* Mg3Sc2O6 in C2/m: DFT-HSE06 calculated least direct gap 6.07 eV, density 3.61 g/cm³, energy above competing phases 76 meV/atom